Computed values

WZ aluminum arsenide, neutral As self-interstitial (As_i), 36-atom cell; DFT-LDA (remark: doubtful); net spin magnetic moment per cell: 0.493 μ_B; largest single-site spin moment (m_max): 0.063 μ_B
BaPbZr2O6 [#25], substitutional Lu impurity at the Ba site (Lu_Ba), 1 in 4; GGA-PBE (remark: doubtful); net spin magnetic moment per cell: 0.554 μ_B; largest single-site spin moment (m_max): 0.067 μ_B
HfZrSnSe6, neutral Hf monovacancy (V_Hf) in a sheet, 36-atom cell; r²SCAN (remark: doubtful: the moment doesn't fit the electron count, so bands are partly filled on this k-mesh); net spin magnetic moment per cell: 2.528 μ_B; largest single-site spin moment (m_max): 0.248 μ_B
WSeTe [#187], substitutional Ta impurity at the W site (Ta_W) (next to 6 Te), 25% Ta; DFT-LDA (remark: doubtful: the moment doesn't fit the electron count, so bands are partly filled on this k-mesh); net spin magnetic moment per cell: 0.669 μ_B; largest single-site spin moment (m_max): 0.220 μ_B
InAlBN3 [#8], neutral B monovacancy (V_B) (next to 3 N), 36-atom cell; GGA-PBEsol (remark: doubtful: the moment doesn't fit the electron count, so bands are partly filled on this k-mesh); net spin magnetic moment per cell: 1.668 μ_B; largest single-site spin moment (m_max): 0.485 μ_B
SnGeC2 [#156], substitutional Sb impurity at the Ge site (Sb_Ge) (site 1 of 2), 25% Sb; GGA-PBEsol (remark: doubtful); net spin magnetic moment per cell: 0.000 μ_B; largest single-site spin moment (m_max): 0.000 μ_B
WMoO6 [#99], substitutional Ta impurity at the W site (Ta_W), 1 in 4; GGA-PBE (remark: doubtful); net spin magnetic moment per cell: 0.008 μ_B; largest single-site spin moment (m_max): 0.002 μ_B
MgZnO2 [R-3m], N substituting for O, 1 in 14; PBE+D3; net spin magnetic moment per cell: 1 μ_B; largest single-site spin moment (m_max): 0.470 μ_B
Ga3AlAs4 [#156], neutral Ga monovacancy (V_Ga) (site 1 of 3), 32-atom cell; r²SCAN; net spin magnetic moment per cell: 0.906 μ_B; largest single-site spin moment (m_max): 0.156 μ_B
zinc silicon nitride (ZnSiN2) [#160], neutral Si monovacancy (V_Si), 28-atom cell; GGA-PBEsol (remark: doubtful: the moment doesn't fit the electron count, so bands are partly filled on this k-mesh); net spin magnetic moment per cell: 1.229 μ_B; largest single-site spin moment (m_max): 0.684 μ_B
Cd5ZnS5Se [#3], substitutional Sb impurity at the S site (Sb_S) (site 2 of 3), 1 in 10; GGA-PBEsol (remark: doubtful); net spin magnetic moment per cell: 0.333 μ_B; largest single-site spin moment (m_max): 0.076 μ_B
tetragonal scheelite bismuth vanadate, substitutional Cl impurity at the O site (Cl_O), 6.25% Cl; DFT-LDA; net spin magnetic moment per cell: 1 μ_B; largest single-site spin moment (m_max): 0.975 μ_B
Al6C3N2 [#166], neutral N monovacancy (V_N), 33-atom cell; DFT-LDA (remark: doubtful); net spin magnetic moment per cell: 0.000 μ_B; largest single-site spin moment (m_max): 0.000 μ_B
titanium orthosilicate (TiSiO4) [#216], substitutional F impurity at the O site (F_O), 25% F; vdW-DF2; net spin magnetic moment per cell: 1 μ_B; largest single-site spin moment (m_max): 0.908 μ_B
zinc-blende InP [F-43m], neutral P vacancy, 32-atom cell; RPBE (remark: doubtful); net spin magnetic moment per cell: 0.311 μ_B; largest single-site spin moment (m_max): 0.040 μ_B
WMoSTe3 [#164], substitutional Bi impurity at the Te site (Bi_Te) (site 1 of 3), 1 in 18; rev-vdW-DF2 (remark: doubtful: the moment doesn't fit the electron count, so bands are partly filled on this k-mesh); net spin magnetic moment per cell: 0.510 μ_B; largest single-site spin moment (m_max): 0.082 μ_B
In2PSb [#156], neutral Sb-on-In antisite defect (Sb_In) (next to 1 P and 3 Sb), 36-atom cell; HSE (remark: doubtful); net spin magnetic moment per cell: 0.004 μ_B
Zn2SSe [#115], neutral Zn monovacancy (V_Zn), 32-atom cell; DFT-LDA (remark: doubtful: the moment doesn't fit the electron count, so bands are partly filled on this k-mesh); net spin magnetic moment per cell: 0.874 μ_B; largest single-site spin moment (m_max): 0.203 μ_B
Ti2Sn3S5Se5 [#156], substitutional Sb impurity at the Sn site (Sb_Sn) (site 3 of 3), 16.7% Sb; DFT-LDA (remark: doubtful); net spin magnetic moment per cell: 0.029 μ_B; largest single-site spin moment (m_max): 0.005 μ_B
ScInSi2O7 [#5], substitutional Sb impurity at the Si site (Sb_Si), 1 in 6; DFT-LDA; net spin magnetic moment per cell: 0.925 μ_B; largest single-site spin moment (m_max): 0.193 μ_B
beta-cristobalite silica [#122], substitutional H impurity at the O site (H_O), 1 in 16; PBEsol+D3(BJ); net spin magnetic moment per cell: 1 μ_B; largest single-site spin moment (m_max): 0.197 μ_B
Mg2BVO6 [#146], neutral interstitial F atom (F_i), 40-atom cell; GGA-PBEsol; net spin magnetic moment per cell: 1 μ_B; largest single-site spin moment (m_max): 0.265 μ_B
Rb2ZnNiCl6 [P-3], K substituting for Rb, 1 in 6; r²SCAN; net spin magnetic moment per cell: 5.999 μ_B; largest single-site spin moment (m_max): 1.576 μ_B
Mo4SSe7 [#6], neutral Se-on-Mo antisite defect (Se_Mo) (site 1 of 4), 24-atom cell; PBE+D3(BJ); net spin magnetic moment per cell: 0.025 μ_B; largest single-site spin moment (m_max): 0.004 μ_B
rhombohedral germanium telluride, neutral Te-on-Ge antisite defect (Te_Ge), 32-atom cell; GGA-PBE; net spin magnetic moment per cell: 0.035 μ_B; largest single-site spin moment (m_max): 0.011 μ_B
Si2GeO6 [#5], substitutional Ga impurity at the Si site (Ga_Si), 1 in 8; r²SCAN (remark: doubtful); net spin magnetic moment per cell: 0.351 μ_B; largest single-site spin moment (m_max): 0.155 μ_B
BaSrF4 [#166], substitutional Y impurity at the Ba site (Y_Ba), 1 in 4; GGA-PBE (remark: doubtful); net spin magnetic moment per cell: 0.111 μ_B; largest single-site spin moment (m_max): 0.003 μ_B
cubic cadmium telluride [#216], neutral Cd-on-Te antisite defect (Cd_Te), 32-atom cell; DFT-LDA (remark: doubtful: the moment doesn't fit the electron count, so bands are partly filled on this k-mesh); net spin magnetic moment per cell: 0.600 μ_B; largest single-site spin moment (m_max): 0.046 μ_B
BiFe2AlO6 [#146], neutral interstitial Li atom (Li_i), 40-atom cell; AM05; net spin magnetic moment per cell: 1 μ_B; largest single-site spin moment (m_max): 3.691 μ_B
PbZnSSe [#156], substitutional Sb impurity at the Pb site (Sb_Pb) (4-fold site), 1 in 8; r²SCAN (remark: doubtful: the moment doesn't fit the electron count, so bands are partly filled on this k-mesh); net spin magnetic moment per cell: 0.774 μ_B; largest single-site spin moment (m_max): 0.070 μ_B
SnSiO4 [#113], neutral Si monovacancy (V_Si), 24-atom cell; GGA-PBEsol; net spin magnetic moment per cell: 3.973 μ_B; largest single-site spin moment (m_max): 0.525 μ_B
InTe, Zn substituting for In in a sheet, 1 in 18; DFT-LDA (remark: doubtful: a missing or small moment may come from starting with too little spin, or none); net spin magnetic moment per cell: 0.000 μ_B; largest single-site spin moment (m_max): 0.000 μ_B